DFT results

Calculations on Rb2TaSCl5 (space group I4mm) with RS-DDH yield a calculated minimum vertical band gap of 4.848 eV.
With HSE, we obtain for Pb2CdTeO6 (space group Fm-3m) a calculated minimum vertical band gap of 3.562 eV.
With DD-r2SCANH, we obtain for CaHAs (space group Pnma, No. 62) a calculated minimum vertical band gap of 1.599 eV.
With revPBE0, we obtain for spinel Ga2ZnO4 (P = 6 GPa) a calculated minimum vertical band gap of 5.552 eV.